transition-state theory on HSE06-D3(BJ)//r2SCAN+rVV10 gives HfCl4 adsorbed on a full inhibitor layer of acetic acid (bound by AcOH + OH* → C2H3O2* + H2O; 4.1 per nm²), less one molecule per cell, on a-MoO3 surface (4.1 OH nm⁻²) representing the native oxide of molybdenum (cell footprint 1.46 nm²) (remark: not checked against measurements; a better pose may have been missed; a structure isn't fully relaxed; one patch of a glass that a learned potential made; the reference layer relaxed to a lower form; with estimated vibrations) an Arrhenius Ea for molecular desorption at 250 °C of 1.19 eV, a log10 of the first-order rate constant for molecular desorption in s⁻¹ at 150 °C of 3.6, a log10 of the first-order rate constant for molecular desorption in s⁻¹ at 250 °C of 6.4 and a log10 of the first-order rate constant for molecular desorption in s⁻¹ at 350 °C of 8.2. HSE06 ΔSCF on r2SCAN geometries gives Hf on the Si site (Hf_Si) in α-quartz SiO2 (No. 154) (charge 0, atom: O with 1 Si at 1.61 Å and 1 Hf at 1.92 Å, 1.9 Å from the defect) (remark: such values missed their lab check; r2SCAN's shift here is over 25% off that measured for like bonds) an O 1s XPS chemical shift relative to the defect-free host of -0.93 eV. r²SCAN gives a Zn atom (bonded to 4 O; 3.24 Å from the defect) at interstitial H (charge +1; as a hydroxyl; nearest metals Zn at 2.3 Å, Zn at 2.4 Å, Zn at 2.5 Å, Zn at 2.7 Å and Zn at 3.0 Å) in amorphous Ga-Zn-O with Ga:Zn = 1:5 (remark: such values missed their lab check; a learned potential made the glass) a ⁶⁷Zn quadrupole coupling constant (C_Q) of 18.2 MHz and a η (EFG) of 0.36. r²SCAN predicts that diffusion of the Ni self-interstitial in bulk CsCl-type NiAl (remark: not checked against measurements) has an Em of 0.22 eV. r²SCAN predicts that an In atom (bonded to 6 O; 2.64 Å from the defect) at interstitial H (charge +1; as a hydroxyl; nearest metals Zn at 2.4 Å, In at 2.6 Å, In at 2.7 Å, Ga at 2.9 Å and In at 3.4 Å) in reduced-density amorphous InGaZnO4 (ρ = 5.53 g cm⁻³) (remark: such values missed their lab check, which had only other elements; a learned potential made the glass; includes a lasting rearrangement of the glass) has a ¹¹⁵In nuclear quadrupole coupling constant (C_Q) of 208 MHz and a η (EFG) of 0.37. ωB97M-V//PBE0-D3(BJ) gives the gas-phase reaction Ni(CO)3(PEt3) → Ni(CO)3 + PEt3 (remark: this method missed its lab check; unsure, as CCSD(T) disagrees) a BDE at 298 K of 136.3 kJ mol⁻¹, a Gibbs energy change on reaction at 298 K and 1 bar of 82 kJ mol⁻¹, a Gibbs energy change on reaction at 500 K and 1 bar of 43 kJ mol⁻¹ and a Gibbs energy change on reaction at 700 K and 1 bar of 3 kJ mol⁻¹. harmonic transition-state theory on rev-vdW-DF2 gives SiCl3I* → SiCl2I* + Cl* on Si-terminated TiSi(210) (b < c < a) (remark: this method missed its lab check on barriers; DFT didn't follow the whole path) a log10 k_fwd (s⁻¹) at 200 °C of 9.9, a log10 k_fwd (s⁻¹) at 300 °C of 10.3, a log10 k_fwd (s⁻¹) at 400 °C of 10.7, a log10 of the reverse reaction rate per site in s⁻¹ at unit coverages and 300 °C of -5.8 and a log10 of the reactive uptake coefficient per gas-surface collision at T = 300 °C of -0.1. scalar-relativistic r2SCAN predicts that a two-atom system of uncharged Al and As in free space (lowest state found, referenced to the free atoms) (remark: not checked against measurements) has an interatomic potential at 1.1 Å of 45.40 eV, an interatomic potential at 1.2 Å of 30.39 eV, an interatomic potential at 1.3 Å of 20.11 eV, an interatomic potential at 1.4 Å of 12.88 eV, an interatomic potential at 1.5 Å of 7.787 eV and an interatomic potential at 1.6 Å of 4.244 eV. a collision-limit estimate on ωB97M(2)//PBE0-D3(BJ) predicts that the gas-phase reaction PdMe2(cod) → PdMe(cod) + Me (cod: 1,5-cyclooctadiene) (remark: not checked against measurements) has an upper limit of log10 k∞ (k∞ in s⁻¹) at 200 °C of -8.4, an upper limit of log10 k∞ (k∞ in s⁻¹) at 300 °C of -3.6 and an upper limit of log10 k∞ (k∞ in s⁻¹) at 400 °C of -0.2. r2SCAN+rVV10 predicts that the reaction BH2* → BH* + H* (decomposition of an adsorbed fragment; the group's H moves to a surface Ge atom that is bonded to its site, and its B atom bonds to a surface Ge atom that is bonded to its site) at neighbouring atoms of two dimers in one row (Ge-BH2 and Ge-H) on Ge(001) 2×1 surface without co-adsorbates (cell cross-section 2.56 nm² parallel to the surface) (remark: other bonds change too; the surface rearranged as it relaxed) has a ΔZPE of the activation barrier, relative to the path's initial state of -0.10 eV and a zero-point vibrational energy (ZPVE) correction to the reaction energy of -0.05 eV. scalar-relativistic Hartree-Fock predicts that a two-atom system of uncharged Cr and Ba in free space (lowest electronic state found, unrestricted calculation) (remark: unlike r2SCAN's) has a number of excess majority-spin electrons at a distance of 2.2 Å of 6, a number of excess majority-spin electrons at a distance of 2.4 Å of 6 and a number of excess majority-spin electrons at a distance of 2.6 Å of 6. rev-vdW-DF2 predicts that the (10-10) surface of Pd2Si (P-62m) (outer planes as cut: Pd/Si/Pd/Pd at depths of 0.0/0.4/0.7/1.9 Å) (remark: not checked against measurements) has a surface energy of 2.00 J m-2. r2SCAN+rVV10//rev-vdW-DF2 predicts that OSiO(ads) → SiO(ads) + O(ads) on Al3Sc(111) with mixed Al/Sc termination (remark: the same calculation in rev-vdW-DF2 missed its lab check) has an activation energy (Ea) relative to the adsorbed reactant state of 0.29 eV. r²SCAN predicts that vacant O site near the boundary between non-crystalline Al2O3 and non-crystalline InGaZnO4 (z = 1.6 Å into a-InGaZnO4 (z = 0 at interface 2), bonding neighbors: 2 In, 2 Zn) (remark: one site in one model; shallow levels aren't counted; includes a wider rearrangement of the stack; a lower structure may be missing) has a stable charge q between the valence and conduction band edges of a-InGaZnO4 of 2 e. r2SCAN on r2SCAN+rVV10 geometries gives an O atom (bonded to Ru, and to Al and 2 Ru of the surface; one of 4 alike) of intact adsorbed RuO4 on bare RuAl(110) (coverage 1.00 per nm²) (remark: partly dissociated, with a bond stretched by over 18%; at best metastable, as a reacted form is lower) a Bader charge on O in the ground state of -1.06 e, a Q_Bader of O (final state, incl. core-hole charge) of -0.75 e and an adsorbate Bader electron gain in the core-hole state (overstates charge transfer) of 0.79. G₀W₀@r2SCAN + r2SCAN relaxation energies predicts that interstitial Ar in C (Fd-3m) (remark: the carriers may be the host's own; a lower state may be missing; the host's gap may be too narrow; not converged with the cell's size; not checked against measurements) has an ε(0/+) − Ev of 1.73 eV.